Computed values

MACE-MPA-0 (machine-learned potential) gives YGa2 [P6/mmm] (ε_[0001] = -1.5%, uniaxial) a lowest optical phonon at the zone centre (negative if imaginary) of 42.83 cm⁻¹.

GGA-PBEsol gives InGa2P3 [P3m1] (+1.5% biaxial strain in the (0001) plane) a lowest optical phonon at the zone centre (negative if imaginary) of 55.17 cm⁻¹.